Computed values

r²SCAN run on YSeS (space group I4/mmm) finished: cell volume per atom = 21.4 Å³ per atom
r²SCAN run on Sc3Ag2Ga (space group P4/mmm) finished: cell volume per atom = 19.5 Å³ per atom
r²SCAN+rVV10 run on C10H13NO (space group P21) finished: cell volume per atom = 8.9 Å³ per atom
r²SCAN run on K2LiSnF6 (space group R-3m) finished: cell volume per atom = 16.1 Å³ per atom
r²SCAN+rVV10 run on TlAm2Cl6 (space group P-31m) finished: cell volume per atom = 32.9 Å³ per atom
r²SCAN run on Au7In2SnBi2 (space group C2/m) finished: cell volume per atom = 23.2 Å³ per atom
r²SCAN run on Pt5SiAs (space group P4/mmm) finished: cell volume per atom = 15.6 Å³ per atom
r²SCAN+U run on Sr2CrTiO6 (space group C2/m) finished: cell volume per atom = 11.5 Å³ per atom